Calculated properties

1. Br4OTlW [C2/m]: r²SCAN+rVV10 shortest center-to-vertex distance in the Tl coordination polyhedron 3.296 Å, longest Tl–neighbour distance in the first coordination sphere 3.372 Å